First-principles data

[r2SCAN+rVV10] a bilayer of α-In2Se3 (fourfold side down) on α-In2Se3 (fourfold side up) midway between AcBbA BcCaB and AcBbA CaAbC stacking, at -1% biaxial strain, sites lettered from the bottom, anions in capitals (remark: not checked against measurements; a layer's own planes slip at some shifts, so it may keep its form only by symmetry): total energy with respect to the AcBbA BcCaB configuration = 18.54 meV per unit cell, spacing of the atomic planes bounding the van der Waals gap = 3.285 Å